Calculated properties

Formula; Symmetry; Case; Method; Remark; Result
SiO surface species on an MoSi2(112) slab (tetragonal, Si-terminated); -; -; r²SCAN+rVV10//rev-vdW-DF2; "the same calculation in rev-vdW-DF2 missed its lab check on binding energies; the surface itself rearranges"; "Gibbs free energy change on adsorption (harmonic) at 200 °C and 10 Pa -1.58 eV; Gibbs free energy change on adsorption (harmonic) at 300 °C and 10 Pa -1.34 eV; Gibbs free energy change on adsorption (harmonic) at 400 °C and 10 Pa -1.09 eV"
wurtzite GaN with Zn on 4.17% of the cation sites and Ge on 4.17% of the cation sites; -; stress-free, one quasi-random Ga44Zn2Ge2N48 cell; DFT-PBEsol; not checked against measurements; electromechanical coupling factor kt² 1.4 %
amorphous HfO2 surface with an OH density of 6.7 nm⁻²; -; "reaction O-H* + MoO2Cl2 → O-MoO2Cl* + HCl at a full inhibitor layer of (dimethylamino)trimethylsilane (bound by SiMe3(NMe2) + H* → SiC3H9* + C2H7N; 2.5 per nm²), less one molecule per cell,, 1.19 nm² supercell"; r²SCAN+rVV10; one patch of a glass that a learned potential made; "partial charge of the reacting O atom at the transition state from Bader analysis -1.20 e; partial charge of the reacting H atom at the transition state from Bader analysis 0.57 e; partial charge of the reacting Mo atom at the transition state from Bader analysis 2.60 e; partial charge of the reacting Cl atom at the transition state from Bader analysis -0.70 e"
zincblende GaAs; F-43m, #216; cadmium substituting for gallium, q = -1, n_def = 1 × 10²⁰ cm⁻³, no scattering by free carriers; PBEsol (partly with r²SCAN force constants) + T-matrix and Boltzmann transport; "the same calculation in r2SCAN missed its lab check on dopants that give free carriers; the defect's scattering is probably a little low"; lattice thermal conductivity at 300 K with defect scattering from force-constant changes only 27.0 W/mK
aq. reaction producing HCl + Si(OH)3(OSiH3) from H2O + SiCl(OH)2(OSiH3); -; 1 M undissociated species in pure water, implicit solvent only; r²SCAN-D4/SMD//B3LYP-D4; checked against only a few measurements; Gibbs free energy of reaction at 25 °C -11.6 kJ mol⁻¹
Rh Σ5 (001) twist GB (fcc) with Ru; -; Rh-site substitution at the loosest site, GB area per solute 0.72 nm²; DFT-r2SCAN; this method missed its lab check; E_seg relative to a substitutional site in bulk Rh (negative if bound) 0.28 eV
Pca2₁ ZrO2 with 3.12% Ti on the cation sites; -; fully relaxed, one Zr31TiO64 special quasirandom structure (SQS), single-domain, x_1 along the long axis and x_3 along P, with P referenced to fluorite; r²SCAN+rVV10; not checked against measurements; "piezoelectric stress coefficient e33 -1.87 C/m²; piezoelectric stress coefficient e31 -2.20 C/m²; piezoelectric stress coefficient e32 -2.20 C/m²; piezoelectric stress coefficient e15 -0.37 C/m²; piezoelectric stress coefficient e24 0.71 C/m²"
Mo2CoB2; Immm, #71; -; r²SCAN + SOC; not checked against measurements; "spin-summed Fermi surface area 28.6 Å⁻²; vF (Fermi-surface average) 3.80 ×10⁵ m/s; g(EF), electronic density of states per atom at the Fermi level 0.534 states/(eV atom)"
second intermediate state on the reaction path for Ga–As bond rupture by H3PO4 in water-solvated Ga(OH)2(H2O)-AsH2 (cluster model for GaAs); -; "1 further explicit water, etchant at 1 mol/L, a path on which the metal first binds the new group; at this point: with the bond whole and a new group other than water on the metal"; ωB97M-V/SMD//B3LYP-D4; -; "Wiberg bond index of the Ga–As bond to the leaving group 0.74; intrinsic atomic orbital partial charge on the central gallium atom 1.21 e; leaving-arsenic IAO charge 0.43 e"
W; Im-3m, #229; [1-11] step on the (110) surface, non-reconstructed (6 5 -1) vicinal slab, 1 ML step height, 14.2 Å terrace width; DFT-PBEsol; the same calculation in r2SCAN+rVV10 missed its lab check; "step formation energy E_step per unit cell along the step 569 meV; formation energy per unit length of step edge 208.2 meV/Å"
HfSi2; Cmcm, #63; carbon interstitial; DFT-r2SCAN; -; "point-defect relaxation volume from a 216-site supercell calculation 12.8 Å3; minimum interatomic distance between the defect atom and Si 1.85 angstrom; Bader charge of the C defect atom -2.72 e"
the intermediate in the aqueous cleavage of the Ga-N bond of Ga(OH)2(H2O)-NHGa(OH)2(H2O) (a cluster model of GaN) by Cl⁻; -; "3 further explicit waters, etchant at 1 mol/L, a path on which the metal first binds the new group; at this point: with the bond whole and a new group other than water on the metal"; B3LYP-D4/C-PCM; -; "d(Ga–N) for the bond to the leaving group 1.969 angstrom; length of the new Ga-Cl bond 2.238 angstrom; new bond–leaving group bond angle 106 °"